crystal	space group	case	functional	remark	result
Lu4Ru7Ge6	Im-3m	r2SCAN structure	r2SCAN + Boltzmann transport with a constant mean free path	not checked against measurements	three-axis-averaged transverse orbital Δρ/ρ(0) at Bℓ = 100 T nm (ℓ the mean free path) 4.0 %; three-axis-averaged transverse orbital Δρ/ρ(0) at Bℓ = 1000 T nm (ℓ the mean free path) 78 %; ordinary (orbital) longitudinal magnetoresistance averaged over three axes at a field–mean-free-path product of 100 T nm 2.2 %; ordinary (orbital) longitudinal magnetoresistance averaged over three axes at a field–mean-free-path product of 1000 T nm 21 %
gaseous SnF4(NHMe2)⁻	-	doublet, anion of: (dimethylamine)tetrafluorotin	ωB97X-D3(BJ)	-	largest fluorine–tin–nitrogen bond angle 86 °